According to HSE06+D3(BJ)//r2SCAN+rVV10, monolayer MoSe$_2$ with an adsorbed Bi_4 cluster (most favorable adsorption geometry found, cluster unreacted with the surface) (remark: the same calculation in r2SCAN+rVV10 missed its lab check) has an average adatom–adatom binding energy per atom of the cluster, isolated-adatom reference (positive = attractive) of 1.82 eV, an E$_b$ = (E$_{slab}$ + n E$_{atom}$ − E$_{cluster}$/slab)/n of 2.41 eV and a fragmentation energy into adsorbed clusters of 2 and 2 atoms of 3.20 eV.
According to RPBE, Sn_2 on clean ZrN(100) (most favorable adsorption geometry found, cluster unreacted with the surface) (remark: the same calculation in r2SCAN+rVV10 missed its lab check) has an average adatom–adatom binding energy per atom of the cluster, isolated-adatom reference (positive = attractive) of -0.05 eV, an energy to remove one atom from the cluster as an isolated adatom of -0.10 eV and an E$_b$ = (E$_{slab}$ + n E$_{atom}$ − E$_{cluster}$/slab)/n of 2.79 eV.
According to DFT-PBEsol, a cluster of 6 tin atoms on the tungsten (110) surface with half a monolayer of oxygen ordered (2×1) in threefold hollow sites (most favorable adsorption geometry found, cluster unreacted with the surface) (remark: the same calculation in r2SCAN+rVV10 missed its lab check; the flat form isn't level) has an average adatom–adatom binding energy per atom of the cluster, isolated-adatom reference (positive = attractive) of -0.03 eV, an energy to remove one atom from the cluster as an isolated adatom of 0.06 eV and a fragmentation energy into adsorbed clusters of 3 and 3 atoms of -0.22 eV.
At the r2SCAN+rVV10 level, a 3-atom Bi cluster on bare wurtzite ZnO(10-10) (lowest form found, unreacted with the surface) (remark: this method missed its lab check) shows an average adatom–adatom binding energy per atom of the cluster, isolated-adatom reference (positive = attractive) of 0.75 eV, an energy to remove one atom from the cluster as an isolated adatom of 0.95 eV and an E$_b$ = (E$_{slab}$ + n E$_{atom}$ − E$_{cluster}$/slab)/n of 2.31 eV.
According to r2SCAN+rVV10, In_4 on TiN(111):F, with F in all sites of the next N layer (most favorable adsorption geometry found, cluster unreacted with the surface) (remark: this method missed its lab check; an idealized termination) has an average adatom–adatom binding energy per atom of the cluster, isolated-adatom reference (positive = attractive) of 0.56 eV, an E$_b$ = (E$_{slab}$ + n E$_{atom}$ − E$_{cluster}$/slab)/n of 1.48 eV and a fragmentation energy into adsorbed clusters of 2 and 2 atoms of 1.62 eV.
According to DFT-PBEsol, the Ni_5 cluster on a 1T-PtSe$_2$ monolayer (most favorable adsorption geometry found, cluster unreacted with the surface) (remark: the same calculation in r2SCAN+rVV10 missed its lab check; rests on an intact structure that is metastable against reacting with the surface; a cluster changed between flat and heaped in this method; the heaped form may be barely stable, or a saddle; the flat form isn't level) has an average adatom–adatom binding energy per atom of the cluster, isolated-adatom reference (positive = attractive) of 0.26 eV, an energy to remove one atom from the cluster as an isolated adatom of 0.61 eV, an E$_{form}$ per atom (vs. bulk metal) of 1.63 eV, an E$_b$ = (E$_{slab}$ + n E$_{atom}$ − E$_{cluster}$/slab)/n of 3.83 eV and a fragmentation energy into adsorbed clusters of 3 and 2 atoms of 0.91 eV.
According to r2SCAN+rVV10, Ni5/Pt(111) (most favorable adsorption geometry found, cluster unreacted with the surface) (remark: this method missed its lab check; the program warned about an electronic state) has an average adatom–adatom binding energy per atom of the cluster, isolated-adatom reference (positive = attractive) of 0.22 eV, an energy to remove one atom from the cluster as an isolated adatom of 0.55 eV, an E$_{form}$ per atom (vs. bulk metal) of 0.45 eV, an E$_b$ = (E$_{slab}$ + n E$_{atom}$ − E$_{cluster}$/slab)/n of 4.40 eV and a fragmentation energy into adsorbed clusters of 3 and 2 atoms of 0.64 eV.
According to DFT-PBEsol, Fe_2 on OH-covered monoclinic HfO$_2$($\bar{1}$11) (terminal OH: 2.3 nm⁻², bridging OH: 2.3 nm⁻²) (most favorable adsorption geometry found, cluster unreacted with the surface) (remark: the same calculation in r2SCAN+rVV10 missed its lab check; may include a change of the surface itself; a cluster changed between flat and heaped in this method) has an average adatom–adatom binding energy per atom of the cluster, isolated-adatom reference (positive = attractive) of 0.86 eV, an energy to remove one atom from the cluster as an isolated adatom of 1.71 eV, an E$_{form}$ per atom (vs. bulk metal) of 2.66 eV and an E$_b$ = (E$_{slab}$ + n E$_{atom}$ − E$_{cluster}$/slab)/n of 3.00 eV.
According to RPBE, Pt3 on θ-TaN(0001) terminated by a full NH layer in place of the next N (most favorable adsorption geometry found, cluster unreacted with the surface) (remark: the same calculation in r2SCAN+rVV10 missed its lab check; another search's cluster is lower in this method; rests on an intact structure that is metastable against reacting with the surface; an idealized termination) has an average adatom–adatom binding energy per atom of the cluster, isolated-adatom reference (positive = attractive) of 1.50 eV, an energy to remove one atom from the cluster as an isolated adatom of 2.40 eV, an E$_{form}$ per atom (vs. bulk metal) of 2.16 eV and an E$_b$ = (E$_{slab}$ + n E$_{atom}$ − E$_{cluster}$/slab)/n of 2.66 eV.
According to r2SCAN+rVV10, Mo_2 adsorbed on pristine β-Si$_3$N$_4$(0001) (most favorable adsorption geometry found, cluster unreacted with the surface) (remark: this method missed its lab check; an atom lies within the surface; the intact adatom is only metastable; the surface is metastable, as it has a lower form) has an average adatom–adatom binding energy per atom of the cluster, isolated-adatom reference (positive = attractive) of 0.07 eV and an energy to remove one atom from the cluster as an isolated adatom of 0.14 eV.
According to r2SCAN+rVV10, a 4-atom Fe cluster on bare AlN(10-10) (lowest form found, unreacted with the surface) (remark: this method missed its lab check; the flat form isn't level) has an average adatom–adatom binding energy per atom of the cluster, isolated-adatom reference (positive = attractive) of 0.69 eV, an energy to remove one atom from the cluster as an isolated adatom of 1.10 eV, an E$_{form}$ per atom (vs. bulk metal) of 1.47 eV, an E$_b$ = (E$_{slab}$ + n E$_{atom}$ − E$_{cluster}$/slab)/n of 3.41 eV and a fragmentation energy into adsorbed clusters of 2 and 2 atoms of 1.24 eV.
At the rev-vdW-DF2 level, a 6-atom tungsten cluster on the bare (110) surface of rutile TiO$_2$ (most favorable adsorption geometry found, cluster unreacted with the surface) (remark: the same calculation in r2SCAN+rVV10 missed its lab check; rests on an intact structure that is metastable against reacting with the surface; depends on the slab's thickness) shows an average adatom–adatom binding energy per atom of the cluster, isolated-adatom reference (positive = attractive) of 1.97 eV, an energy to remove one atom from the cluster as an isolated adatom of 2.09 eV, a fragmentation energy into adsorbed clusters of 4 and 2 atoms of 3.90 eV and a fragmentation energy into adsorbed clusters of 3 and 3 atoms of 4.37 eV.
According to DFT-PBEsol, a 5-atom Ag cluster on monolayer 1T-SnS2 (lowest form found, unreacted with the surface) (remark: the same calculation in r2SCAN+rVV10 missed its lab check) has an average adatom–adatom binding energy per atom of the cluster, isolated-adatom reference (positive = attractive) of 0.19 eV, an energy to remove one atom from the cluster as an isolated adatom of 0.22 eV, an E$_{form}$ per atom (vs. bulk metal) of 0.96 eV, an E$_b$ = (E$_{slab}$ + n E$_{atom}$ − E$_{cluster}$/slab)/n of 2.13 eV and a fragmentation energy into adsorbed clusters of 3 and 2 atoms of 1.11 eV.
At the HSE06+D3(BJ)//r2SCAN+rVV10 level, Co_4 on Si(111):CH$_3$, one CH$_3$ per outermost Si atom (most favorable adsorption geometry found, cluster unreacted with the surface) (remark: the same calculation in r2SCAN+rVV10 missed its lab check; may include a change of the surface itself; an atom lies within the surface; the lowest form lies wholly beneath the top layer; its magnetic state differs between methods; the flat form isn't level) shows an average adatom–adatom binding energy per atom of the cluster, isolated-adatom reference (positive = attractive) of 0.27 eV, an E$_b$ = (E$_{slab}$ + n E$_{atom}$ − E$_{cluster}$/slab)/n of 2.55 eV and a fragmentation energy into adsorbed clusters of 2 and 2 atoms of 0.96 eV.
At the r2SCAN+rVV10 level, monolayer WS$_2$ with an adsorbed Bi_2 cluster (most favorable adsorption geometry found, cluster unreacted with the surface) (remark: this method missed its lab check) shows an average adatom–adatom binding energy per atom of the cluster, isolated-adatom reference (positive = attractive) of 1.04 eV, an energy to remove one atom from the cluster as an isolated adatom of 2.08 eV and an E$_b$ = (E$_{slab}$ + n E$_{atom}$ − E$_{cluster}$/slab)/n of 1.32 eV.
According to r2SCAN+rVV10, In3 cluster adsorbed on the bare WC(0001) surface with W termination (most favorable adsorption geometry found, cluster unreacted with the surface) (remark: this method missed its lab check) has an average adatom–adatom binding energy per atom of the cluster, isolated-adatom reference (positive = attractive) of 0.32 eV, an energy to remove one atom from the cluster as an isolated adatom of 0.58 eV and an E$_b$ = (E$_{slab}$ + n E$_{atom}$ − E$_{cluster}$/slab)/n of 3.33 eV.